DFT results

Sr4AgAu3Bi4 (space group P-43m, no. 215) by SevenNet-l3i5 (machine-learned potential) -> Voigt–Reuss–Hill shear modulus 4.36 GPa, E_VRH 12.67 GPa, max. Γ phonon freq. (computed cell) 115.6 cm^-1, SrAuBi–SrAgBi mixing energy (F-43m endmembers as reference) -7.810 meV atom⁻¹, ν_H 0.453, longitudinal acoustic velocity (polycrystalline average) 2.464 km s⁻¹